Computed values

Q: What does PBEsol+DMFT give for the VCrIrSi (110) surface (F-43m) (film 4.1 angstroms in thickness)?
A: The largest screened d-shell local moment in the paramagnetic phase is 2.060 μB and the highest instantaneous on-site magnetic moment of the d electrons is 2.817 μB.